Simulation summary

Q: What does r2SCAN with semicore states give for an O atom (bonded to 3 In and 1 Ga at 1.95 to 2.34 Å) in a-InGaZnO₄ (cooling rate 3 K/ps) (pristine structure from quench run 7) (remark: such values missed their lab check; a learned potential made the glass)?
A: The ¹⁷O NMR quadrupolar coupling parameter C_Q is -2.72 MHz.

Task: estimate the transition-state theory on optB88-vdW//r2SCAN+rVV10 result for the reaction O-H* + CoCp2 → O-Co(C5H5)* + CpH (CoCp2 = bis(cyclopentadienyl)cobalt) on a-SiO₂ with an OH site density of 4.1 sites/nm² (10 Pa gas pressure, 1.45 nm² cell) (remark: r2SCAN+rVV10 missed its lab check on sticking probabilities; a spin crossing wasn't calculated; one patch of a glass that a learned potential made; other bonds change too; the slab has a lower form).
Answer: Arrhenius activation energy for reaction from the adsorbed state (250 °C) 0.71 eV, log10 of the rate constant from the adsorbed state in s⁻¹ at 250 °C 5.2, log10 of the back-reaction rate constant in s⁻¹ at 250 °C 8.0 and base-10 logarithm of the reactive sticking coefficient, 250 °C -5.6